First-principles data

an orthorhombic (Pca2_1) Hf0.5Zr0.5O2(001) ferroelectric capacitor with O-terminated RuO2(100) electrodes at zero bias (8 cation planes thick, ordered alloy, rutile RuO2 strained to fit the film, abrupt single-domain model, polarization counted from cubic fluorite, with 1/2 O removed and 1/2 N added for each outermost cation at its top interface) was studied in spin-polarized r2SCAN+rVV10 on geometries relaxed without spin (remark: not checked against measurements; an electrode reconstructed; an energy is sensitive to spin), where its energy difference between polarization states (up minus down) equals 0.36 J/m^2.
The yttrium–hydrogen complex (Y_Hf–H_i) in o-hafnium oxide (space group Pca21) (charge -2, C1 symmetry, local vibrational mode: the 3rd highest of 3) was studied in DFT (r2SCAN), where its fractional contribution of the defect's hydrogen atom to the kinetic energy of the mode equals 0.93 and its fraction of the mode's kinetic energy on one O atom 2.23 Å from the defect H atom equals 0.03.
An O atom (bonded to 2 Ga; 2.94 Å from the defect) at an O vacancy (charge 0; the missing O was bonded to 1 In and 2 Ga; nearest metals Ga at 1.3 Å, Ga at 1.4 Å, In at 2.6 Å, Ga at 3.3 Å and In at 3.7 Å) in In-Ga-O in the amorphous phase (In:Ga at. ratio 1:5) was studied in DFT (r2SCAN) (remark: such values missed their lab check; a learned potential made the glass), where its ¹⁷O quadrupole coupling constant (C_Q) equals -7.06 MHz and its EFG asymmetry parameter η equals 0.12.
An N atom (in a molecule with no bond to the surface; bonded to H, N and C; donating an H bond to N) of intact adsorbed benzotriazole on Si3N4(0001) (β phase, NH2: 6.0 nm⁻², NH: 6.0 nm⁻²) (coverage = 0.67/nm2) was studied in r2SCAN ΔSCF on r2SCAN+rVV10 geometries (remark: its lab check passed, but had no case like this), where its N 1s BE (vs. E_vac of the adsorbate-free surface, one-point calibration to experiment) equals 404.66 eV, its N 1s binding energy shift relative to the substrate peak equals 4.24 eV, its N 1s CLS in the initial-state approximation, relative to the substrate peak equals 3.65 eV and its final-state contribution to the N 1s core-level shift relative to the substrate peak equals 0.59 eV.
an SnS-type monolayer of Ge2SSe (Ge and S above, Ge and Se below) (relaxed from a polar start) was studied in DFT (LDA) (remark: not checked against measurements), where its absolute VBM position (referenced to the vacuum above) equals -4.524 eV and its conduction band minimum relative to the top vacuum level equals -3.562 eV.
the reaction Ni(acac)* → Ni(CH3C(O)CHC(CH2)O)* + H* on Al-terminated Ni2Al3(10-11) (acac: acetylacetonate) was studied in rev-vdW-DF2 (remark: this method puts whole depositions too far uphill), where its surface reaction energy ΔE, each adsorbate in its own cell equals 0.00 eV.
InAlP2:Te (space group P-4m2) with Te substituting 3.12% of P, [Te_P] = 6.8×10²⁰ cm⁻³ (ordered alloy phase, periodic dopants in the neutral charge state, undoped r2SCAN lattice vectors, spin-orbit effects omitted) was studied in HSE06 on r2SCAN geometries (remark: not checked against measurements), where its energy of the conduction valley at 0.21 of the way from Γ to Z relative to the band edge in the undoped host equals 0.135 eV, its change on doping in the energy of the conduction valley at 0.21 of the way from Γ to Z relative to the band edge equals 0.032 eV, its conduction valley energy at R relative to the CB edge, undoped host equals 0.323 eV and its change in the R-point conduction valley energy measured from the band edge due to doping equals 0.054 eV.
Within hybrid DFT (HSE06), polar orthorhombic (space group No. 29) HfO2 with Ca on 3.12% of cation sites, compensating V_O on 1.56% and uncompensated V_O on 1.56% of O sites (stress-free, Hf31CaO62 SQS supercell, one configuration) (remark: not checked against measurements) is found to have a B_H of 212 GPa and a polycrystalline shear modulus in the Hill approximation of 109 GPa.
The 14 non-hydroxyl O atoms (those within 4 Å of the defect) at two interstitial H from a split H2 (charge 0; as one H on metal and a hydroxyl; the metals nearest to either H are Zn at 1.6 Å, In at 2.7 Å, In at 2.8 Å, Zn at 2.8 Å and In at 3.1 Å) in amorphous phase of In-Ga-Zn-O with 2:1:2 cation stoichiometry was studied in DFT (r2SCAN) (remark: not checked against measurements; a learned potential made the glass), where its mean initial-state ΔE_B(O 1s) relative to the same atoms with no defect equals -0.04 eV.
Within r2SCAN+rVV10, Pt(MeCp)Me3 adsorbed on bare Al(111) (coverage 0.91 per nm², intact) (remark: at best metastable, as a reacted form is lower in r2SCAN+rVV10) is found to have an energy cost of deforming the surface to its adsorbed geometry of 0.00 eV, an adsorbate preparation energy of 0.01 eV, an interaction energy of adsorbate and substrate frozen in their adsorbed geometries of -0.62 eV and an adsorption energy contribution from nonlocal vdW correlation of -0.39 eV.
Si(OEt)4 adsorbed on bare wurtzite ZnO(10-10) (molecular adsorbate, areal density 0.54 nm⁻²) was studied in RPBE-D3//r2SCAN+rVV10 (remark: not checked against measurements), where its E_ad (negative values indicate attraction to the surface) equals -2.62 eV.
A Si atom (bonded to 4 O at 1.59 to 1.71 Å; 2.3 Å from the defect's centre; 1.5 Å into the amorphous SiO2 from the interface) at interstitial H (charge +1; 3.3 Å into the amorphous SiO2 from the interface) in a stack of monoclinic HfO2(001) film on an amorphous SiO2 substrate was studied in r2SCAN ΔSCF on HSE06 geometries (remark: atoms' shifts narrowly missed their lab check; one small model of the interface; the frozen core made Si's shifts 12% too large in test molecules), where its Si 2p binding energy shift with respect to the same atom without the defect equals 1.40 eV.
The carbon–hydrogen complex (C_As–H_i) in cubic aluminum arsenide (charge -2, C2v symmetry, local vibrational mode: the 3rd highest of 14, a bend or wag of H across its bonds to Al and Al) was studied in DFT (r2SCAN), where its wave number within the harmonic approximation equals 802 cm-1, its harmonic mode frequency ω (64-site supercell, Brillouin zone sampled at one point) equals 818 cm-1, its wavenumber ν̃ in the harmonic approximation for ²H on the defect's H site equals 565 cm-1 and its harmonic vibrational wavenumber after ¹²C → ¹³C isotopic substitution of the defect's C equals 801 cm-1.
Within DLPNO-CCSD(T)/CBS//B3LYP-D4 plus ωB97M-V/SMD solvation, the aqueous cleavage of the Si-H bond of Si(OH)3-H by F⁻ with NH4⁺ (3 more waters included explicitly, 1 mol dm⁻³ etchant with its components already associated, proceeds associatively) (remark: this method missed its lab check) is found to have a Gibbs free energy of activation ΔG‡ at 25 °C for the greatest climb from the reactants or any previously reached minimum of 80.1 kJ mol⁻¹ and a log10 of the Eyring rate constant per bond (s⁻¹) at 25 °C and 1 M preassociated etchant of -1.2.
Within DD-PBE0 on HSE06 geometries, Mg on Ga's site next to interstitial H in zinc-blende GaP (space group F-43m) (charge -1, spin 1/2, about Cs symmetry, nucleus: P with 4 Ga at 2.35 to 2.37 Å, 2.37 Å from the atom with the most spin) (remark: this charge is never the stable one; the isotropic part lacks core polarization) is found to have an A_iso(³¹P) of 171 MHz and a ³¹P anisotropic hyperfine coupling constant b (A∥ = a + 2b) of 15.8 MHz.
A C atom (in CH3; bonded to 3 H, and to 3 Ta of the surface; one of 2 alike) of reacted InMe3 (split into CH3In (on Ta) and 2 × CH3 (on Ta)) on adsorbate-free Ta(110) (coverage = 0.81/nm2) was studied in PBEsol ΔSCF on r2SCAN+rVV10 geometries (remark: its lab check passed, but had no case like this; other products may be lower), where its binding energy of the C 1s photoemission line (zero at the Fermi level, calibrated using one measured line) equals 284.26 eV.
the reaction O2* → 2 O* on Ir(211) precovered with 1.8 CH2CHCH2 per nm² (1.09 nm² cell) was studied in r2SCAN+rVV10//rev-vdW-DF2 (remark: the same calculation in rev-vdW-DF2 missed its lab check on clean surfaces' barriers; no saddle was found on the path; the clean surface's value is doubtful), where its shift in the gas-referenced energy maximum of the proposed path relative to the clean surface equals -0.05 eV.
A Si atom (in H7NSi3; bonded to 3 H and N) of reacted trisilylamine (split into H7NSi3 (on N) and 2 × H (on Al)) on clean (10-10)-oriented AlN surface (coverage = 1.08/nm2) was studied in HSE06 ΔSCF on r2SCAN+rVV10 geometries (remark: its lab check passed, but had no case like this; other products may be lower), where its Si 2p3/2 BE (vs. E_vac of the adsorbate-free surface, one-point calibration to experiment) equals 106.30 eV.
Within r2SCAN+rVV10, a surface Co atom (bonded to H and 9 Co; level with the adsorbate-free surface's top heavy atom; one of 2 alike) beside the adsorbed product of the step NH3 → NH2* + H* (NH3 dissociates at a bond to H) on bare Co(0001) (coverage 1.19 per nm²) (remark: the product may have lower forms) is found to have a Co–H bond length of 1.74 Å, a length of the shortest cobalt–cobalt bond of 2.40 Å and a longest Co-Co bond distance of 2.50 Å.
Within RPBE//rev-vdW-DF2, the reaction Zr(CH3CH(CH2)CH3)Cl3* + H* → ZrCl3* + CH3CH(CH3)CH3* on Al-terminated D023-ZrAl3(110) (remark: this method puts whole depositions too far uphill) is found to have a surface reaction energy ΔE, each adsorbate in its own cell of -0.33 eV.
the F_O defect in a-Ga-Zn-O (Ga/Zn = 2/1) (in place of an O atom that was bonded to Ga at 1.82 and 1.95 Å and Zn at 1.98 Å, Fermi level at the bottom of the conduction band, with 1/2 F2 and 1/2 O2 as references) was studied in HISS (remark: a learned potential made the glass; not checked against measurements; one site in one model; includes a lasting rearrangement of the glass), where its E_f (q = -1) equals -0.06 eV.
the reaction Rh(acac)(cod)(g) + 3/4 (CH3)3CNH2(g) → Rh(s) + 15/4 CH3CHCH2(g) + 2 CH2CO(g) + 3/4 HCN(g) (acac: acetylacetonate, cod: 1,5-cyclooctadiene) was studied in CCSD(T) with measured sublimation enthalpies, where its enthalpy of reaction at 298 K equals 4.61 eV.
Within r2SCAN+rVV10, the reaction Si-CH3 + HBr → Si-Br + CH4 of one molecule with one Si-CH3 bond in porous organosilicate glass (SiCOH) with two methyl groups to three Si (modelled as Si27C18O45H54) (at one 1.84 Å bond picked for a low product, with the attacked Si bonded to 3 O and 1 C, and the leaving C to 3 H and 1 Si at angles of 110°, 111° and 111° to the bond, at the transition state) (remark: the glass is a bond-switching model) is found to have an imaginary normal-mode frequency with the remainder of the glass matrix immobilized of 137 cm-1, a leaving-group distance d(Si–C_lg) at the attacked Si of 2.40 Å, a Si(attacked)–Br(molecule) distance of 3.37 Å, a distance between the Br of the molecule and the transferred H of 2.25 Å and a C(leaving)–H(transferred) distance of 1.17 Å.
Within DFT (PBEsol), the band of the Hf-O stretch of OH bonded to Hf (mixed with the Ti-O stretch of O bonded to C, Hf and Ti; Hf-O stretch of O bonded to Hf and Ti; 2 modes per cell) at the reacting site after the step Hf-O-H* + Ti(OMe)4 → Hf-O-Ti(OMe)3* + MeOH (earlier: HfCl4 binds at O-H and loses Cl as HCl, then H2O replaces the grafted group's Cl with OH, releasing HCl (three times)) on SiO2(101) (α-cristobalite, 4.9 single silanols/nm²) (simulation cell of 1.6 nm²) (remark: the product may have lower forms) is found to have an average bond length for the stretching mode of 2.058 Å.